First-principles data

1. GaSCl (space group Pnnm, #58): HSE06+D3 magnetization M 0.00 μB/atom
2. HgZnSiO4 (space group I-4, #82): r2SCAN, averaged at 300 K, over all directions average hole effective mass 2.48 m₀
3. InBi2 (space group P-3m1, #164): DFT-LDA formation enthalpy 0.04 eV atom⁻¹
4. La3CuO (space group Pnma): r²SCAN shear modulus of elasticity 26 GPa, modulus of elasticity 68 GPa
5. Sc3AlTa4O16 (space group P-1, #2): r2SCANh volume 11.4 Å^3/atom
6. Be4SiAs2Se3 (space group I-4m2), temperature: 300, mass of: Be, mass: 28.0: Boltzmann equation in PET-MAD, on a structure that the potential relaxed and DFT didn't, with Be's mass set to 28 relative coherence contribution to the lattice thermal conductivity at 300 K (BTE, machine-learned potential, mass of one element modified) 0.44 %, MLP-BTE ratio of four-phonon to total scattering for heat-conducting modes at T = 300 K, with the mass of one atomic species altered 6.9 %, κ-weighted median phonon MFP at 300 K with mass substitution on one element (Boltzmann transport, ML force field) 155.8 nm, a-axis lattice thermal conductivity at 300 K (BTE, machine-learned potential, atomic mass of one element modified) 54.11 W m⁻¹ K⁻¹, b-axis lattice thermal conductivity κ_lat at 300 K with mass substitution on one element (machine-learned interatomic potential, phonon BTE) 54.11 W m⁻¹ K⁻¹, lattice thermal conductivity along the c axis at 300 K (BTE, machine-learning potential) with the atomic mass of one element changed 33.55 W m⁻¹ K⁻¹
7. Al2IrO6 (space group P42/mnm, #136): r²SCAN D_calc 6.67 g/cm3, energy above the lowest-energy combination of other phases 42 meV atom⁻¹, E_coh 5.62 eV atom⁻¹, N(EF) 0.13 per eV per atom
8. BaAg2P4 (space group Fddd, #70): r2SCAN+rVV10 bulk modulus B0 69 GPa
9. Na4Li2WNiAs4 (space group I222, #23): r2SCAN+rVV10 bulk modulus B0 44 GPa
10. AlSn2F7 (space group C2/m, #12): r²SCAN D_calc 4.24 g/cm3, E_coh 4.58 eV atom⁻¹
11. pyrochlore Ca2Ir2O7: r2SCAN, with independent particles k_film(248 nm) 1.08, film refractive index at 248 nm 1.77
12. chalcopyrite Ga0.5Al0.5As, start: r²SCAN: GW (G0W0 from r2SCAN) calculated E_gap 2.29 eV